Simulation summary

r2SCAN+rVV10 on rescaled r2SCAN geometries gives the He–vacancy complex in Mo [Im-3m] (He atmosphere, P = 1 bar, vacancy fraction at its equilibrium value, no compounds assumed to form) (remark: not checked against measurements) a log10 of the helium solubility (atoms per host atom) at 100 °C of -72.6, a log10 of the helium solubility (atoms per host atom) at 400 °C of -42.9 and a log10 of the helium solubility (atoms per host atom) at 800 °C of -29.1.
r2SCAN predicts that an interstitial He atom in AlRu [Pm-3m] (in equilibrium with helium at 1 bar, assuming no compound precipitates) (remark: not checked against measurements) has a log10 of the helium solubility (atoms per host atom) at 100 °C of -69.4, a log10 of the helium solubility (atoms per host atom) at 400 °C of -41.2 and a log10 of the helium solubility (atoms per host atom) at 800 °C of -28.0.
RPBE on rescaled r2SCAN geometries gives an interstitial He atom in TaN [P-6m2] (in equilibrium with helium at 1 bar, assuming no compound precipitates) (remark: not checked against measurements) a log10 of the helium solubility (atoms per host atom) at 100 °C of -77.8, a log10 of the helium solubility (atoms per host atom) at 400 °C of -46.3 and a log10 of the helium solubility (atoms per host atom) at 800 °C of -31.7.